Pb₂BaTl₂Te₄ (space group C2/m, no. 12) / PBEsol / average Tl-site bond length (14 nearest neighbors): 3.908 angstrom